Computed values

| Compound | Space group | Method | Remark | E_form [eV/atom] |
|---|---|---|---|---|
| trigonal C₃HfTa₂ | P3̄m1, No. 164 | GGA-PBEsol | - | -0.82 |
| tetragonal As₂Co₂Sr | I4/mmm, No. 139 | r²SCAN | doubtful: it includes the strain energy of another functional's geometry | -0.63 |